Calculated properties

## rhombohedral graphite (C) (R-3m), neutral C vacancy, 32-atom cell, from the pure elements
SevenNet-0 (machine-learned potential) results
remark: doubtful: it includes the strain energy of another functional's geometry
defect formation energy: 7.3 eV
observed: C (graphite, P63/mmc): vacancy formation energy = 7 eV (experimental estimate)

## trigonal TiZr3SSe7 (P3m1, no. 156)
PBE+D3(BJ) results
lattice constant a: 3.665 Å
lattice constant c: 23.75 Å

## stishovite (SiO2), point defect N_O, 6.25% N doping
DFT (PBE) results
remark: doubtful
largest spin moment on one atom: 0.287 μB

## Au (Fm-3m), (111) surface, 18.8 Å film
DFT (PBE) results
remark: doubtful: it includes the strain energy of another functional's geometry
surface energy: 0.6 J/m²
observed: Au (fcc, Fm-3m): mean surface energy = 1.4 J/m²

## tetragonal WTaO4 (P-42_1m, no. 113), point defect F_O (next to 2 Ta and 1 W), 1 of 16 replaced
r2SCAN meta-GGA results
substitution energy: 0.2 eV

## monoclinic W6Re (C2/m, no. 12)
r2SCAN+rVV10 results
density of states within about 0.4 eV of the Fermi level: 0.568 states/eV per atom

## trigonal YCuOTe (P3m1, no. 156), (11-20) surface, 6.0 Å slab
DFT (PBE) results
calculated band gap: 1.4 eV

## Ni, (111) surface, 12.0 Å slab
DFT (PBEsol) results
density of states within about 0.2 eV of the Fermi level: 1.757 states/eV per atom
spin polarisation near the Fermi level: -80.65 %
largest spin moment on one atom: 0.648 μB